Task: estimate the r²SCAN+rVV10 result for a Hf-on-Ti substitution (15-fold site) in Co7Nb4Ti2 (space group R3m) (1 out of 8).
Answer: near-Fermi-level density of states (DOS, window half-width ≈ 0.4 eV) 1.061 states/eV per atom, electron spin polarization in an energy window around EF -5.26 %, net spin magnetisation per cell 36.47 μB and largest single-site spin moment (m_max) 1.833 μB

Task: estimate the HISS result for a slab cut parallel to the (11-20) plane of In4NP3 (~10 Å thick).
Answer: ionization potential (IP) 5.83 eV

Q: What does HSE06 give for the (110) surface of Y3ScIr4 (space group P4/mmm) (11.6 Å film) (remark: doubtful: it includes the strain energy of another functional's geometry)?
A: The surface energy σ is 1.77 J/m2.

Q: What does r2SCAN give for a Zr-on-W substitution in WTiP2 (space group P-3m1) (1 out of 9)?
A: The near-Fermi-level density of states (DOS, window half-width ≈ 0.4 eV) is 0.491 states/eV per atom.

Q: What does HSE06 give for a neutral Ga-on-Sb antisite in GaCa4Sb (space group P4/mmm) (supercell size: 24 atoms, reference: pure elements) (remark: doubtful: it includes the strain energy of another functional's geometry)?
A: The energy of formation is 2.75 eV.

Task: estimate the vdW-DF2 result for a (100) slab of AgAuCa6 (space group I4/mmm) (thickness t = 13.0 Å).
Answer: vacuum work function 3.10 eV

Task: estimate the optB88-vdW result for a (110) slab of cesium hexachloroselenate (space group Fm-3m) (thickness t = 10.9 Å).
Answer: ionization potential (IP) 6.61 eV

Q: What does r²SCAN+rVV10 give for a neutral Fe-site vacancy (site 6 of 6) in Ni4PtCoFe6 (space group Cm) (supercell size: 36 atoms, reference: pure elements) (remark: doubtful: it includes the strain energy of another functional's geometry)?
A: The energy of formation is 1.83 eV.

Task: estimate the r2SCAN result for a neutral Y-on-Al antisite in AlAg2Y3 (space group P-3m1) (36-atom simulation cell).
Answer: average outward displacement of the defect's nearest neighbors 0.011 angstrom and largest displacement of a host atom 0.164 angstrom

Q: What does r²SCAN+SOC give for a (110) slab of Y2SbTe (space group P4/mmm) (thickness t = 15.3 Å) (remark: doubtful)?
A: The near-Fermi-level density of states (DOS, window half-width ≈ 0.2 eV) is 0.413 states/eV per atom.

Q: What does LDA give for a neutral In-on-Ag antisite (site 2 of 5) in SnInAg14 (space group P4/mmm) (32-atom simulation cell)?
A: The near-Fermi-level density of states (DOS, window half-width ≈ 0.4 eV) is 0.296 states/eV per atom.

Q: What does r²SCAN+D3(BJ)-ATM give for a (110) slab of AgZr2Hf (space group P4/mmm) (thickness t = 6.7 Å)?
A: The surface energy σ is 1.96 J/m2.

Task: estimate the LDA result for Al5Co4Fe (space group P4/mmm).
Answer: computed E_gap 0.00 eV

Q: What does r²SCAN+D3(BJ) give for a (010) slab of Pd3HfSc2Ge3 (space group Amm2) (thickness t = 11.6 Å)?
A: The computed E_gap is 0.00 eV.

Task: estimate the r2SCAN result for Pd3RuGe4 (space group Pm).
Answer: average bond length from Ge to its 8 closest atoms 2.641 angstrom

Task: estimate the GFN1-xTB (tight binding) result for a neutral Nb-site vacancy in W3NbS6Se2 (space group P3m1) (48-atom simulation cell).
Answer: near-Fermi-level density of states (DOS, window half-width ≈ 0.4 eV) 0.232 states/eV per atom

Q: What does PBEsol give for Al substituting for Si (site 2 of 2) in Mg3Y2Si3N8 (space group Pm) (1 in 6)?
A: The net spin magnetisation per cell is 0.998 μB and the largest single-site spin moment (m_max) is 0.274 μB.

Q: What does PBEsol+DMFT give for a neutral S-site vacancy (5-fold site) in Co8FeS8 (space group Fm-3m) (34-atom simulation cell)?
A: The long-time d-shell moment in the paramagnet (maximum over sites) is 0.513 μB and the largest instantaneous d-shell moment m_inst is 1.690 μB.

Q: What does HSE06 give for the (100) surface of Na3VBr6 (space group C2) (10.1 Å film)?
A: The largest single-site spin moment (m_max) is 1.942 μB.

Task: estimate the HSE06 result for YSn (space group P21/m).
Answer: B0 70 GPa

Task: estimate the LDA result for a neutral Hf interstitial in Hf4S5Te3 (space group Pm) (24-atom cell, from the pure elements) (remark: doubtful: it includes the strain energy of another functional's geometry).
Answer: energy of formation -1.07 eV

Task: estimate the vdW-DF3-opt1 result for the (0001) surface of Au3Cu3Ga (space group P63/m) (9.0 Å film).
Answer: vacuum work function 5.27 eV

Task: estimate the LDA result for a (001) slab of BaSiTe3 (space group P-1) (thickness t = 7.9 Å) (remark: doubtful: it includes the strain energy of another functional's geometry).
Answer: surface energy σ 0.28 J/m2

Q: What does rev-vdW-DF2 give for Ca4Tl4S4BrCl3 (space group R3m)?
A: The conduction-band effective mass is 1.24 m₀.

Task: estimate the PBEsol result for a Mo-on-vanadium substitution in A15 PdV3 (space group Pm-3n) (with 4.17% molybdenum).
Answer: near-Fermi-level density of states (DOS, window half-width ≈ 0.4 eV) 1.326 states/eV per atom

Q: What does rSCAN give for FeMnSi2 (space group P4/mmm) (remark: doubtful: a missing or small moment may come from starting with too little spin, or none)?
A: The near-Fermi-level density of states (DOS, window half-width ≈ 0.4 eV) is 0.702 states/eV per atom.

Q: What does HSE06 give for a neutral C-site vacancy in MgK2C2O6 (space group R-3m) (supercell size: 44 atoms, reference: pure elements) (remark: doubtful: it includes the strain energy of another functional's geometry)?
A: The energy of formation is 11.07 eV.

Q: What does r2SCAN give for the (100) surface of Pd2PtGe2 (space group Cmc21) (3.8 Å film)?
A: The vacuum work function is 4.78 eV.

Task: estimate the SevenNet-l3i5 (machine-learned potential) result for a neutral Al-on-Mg antisite in AlInMg (space group I4mm) (supercell size: 27 atoms, reference: pure elements).
Answer: energy of formation 0.10 eV

Q: What does N12-SX give for the (100) surface of MgHg4STe4 (space group I-4m2) (6.8 Å film)?
A: The E_vac − E_CBM is 3.92 eV.

Task: estimate the r2SCAN result for Co2Ni2InSnSb2 (space group Pmm2).
Answer: B0 129 GPa

Q: What does r²SCAN+SOC give for a (010) slab of SnAuScS2Se (space group Cmcm) (thickness t = 14.0 Å) (remark: doubtful: it includes the strain energy of another functional's geometry)?
A: The surface energy σ is 0.26 J/m2.